DFT results

In the lab, HfSiO4 (amorphous) shows a band gap of 6.0 eV. HSE06@PBE predicts that zircon-type HfSiO4 has a calculated band gap of 7.34 eV.
PBE gives a (0001)-oriented hexagonal NbSi2 surface (10.9 Å film) (remark: doubtful: it includes the strain energy of another functional's geometry) a surface energy of 2.31 J/m2.
HSE06@PBE predicts that a (11-20)-oriented ZnSiN2 surface (P3m1, No. 156) (7.7 Å film) has a calculated band gap of 2.42 eV.
PBEsol gives a (010)-oriented Pb2O3 surface (Cmcm, No. 63) (22.2 Å film) a calculated band gap of 1.07 eV.